Simulation summary

We ran r²SCAN+rVV10 on ZrSnPt2Se8 (P1) ((001) in-plane biaxial strain of -2%) and found that its a-axis lattice constant is 6.965 angstrom, its lattice parameter b is 6.973 angstrom, its cell length c is 13.32 angstrom, its crystallographic density Dx is 7.329 g/cc, its nearest-neighbor distance averaged over all atoms is 2.549 angstrom and its shortest Zr–X distance (X in the first shell) is 2.597 angstrom.